Simulation summary

MgAgAl₄ in No. 12 / r²SCAN / C_abs/V of a small sphere in water (400–700 nm): 5.8 μm²/μm³ / C_abs/V of a small sphere in water (700–1350 nm): 1.9 μm²/μm³
LaMg₄Ir₂ in No. 136 / r²SCAN / C_abs/V of a small sphere in water (400–700 nm): 16 μm²/μm³ / C_abs/V of a small sphere in water (700–1350 nm): 4.6 μm²/μm³
ScAgInSn in No. 47 / r²SCAN / C_abs/V of a small sphere in water (400–700 nm): 15 μm²/μm³ / C_abs/V of a small sphere in water (700–1350 nm): 4.4 μm²/μm³
NaCl-type dysprosium monosulfide / r²SCAN / C_abs/V of a small sphere in water (400–700 nm): 70 μm²/μm³ / C_abs/V of a small sphere in water (700–1350 nm): 1.7 μm²/μm³
LaCu₃Ni₄O₁₂ in No. 204 / r2SCAN+U / C_abs/V of a small sphere in water (400–700 nm): 20 μm²/μm³ / C_abs/V of a small sphere in water (700–1350 nm): 12 μm²/μm³
LaNi₂Cu in No. 166 / r²SCAN / C_abs/V of a small sphere in water (400–700 nm): 14 μm²/μm³ / C_abs/V of a small sphere in water (700–1350 nm): 4.1 μm²/μm³
CrFe₂Ni in No. 119 / r²SCAN / C_abs/V of a small sphere in water (400–700 nm): 9.2 μm²/μm³ / C_abs/V of a small sphere in water (700–1350 nm): 3.6 μm²/μm³
Au₄Zn in No. 87 / r²SCAN / C_abs/V of a small sphere in water (400–700 nm): 30 μm²/μm³ / C_abs/V of a small sphere in water (700–1350 nm): 0.81 μm²/μm³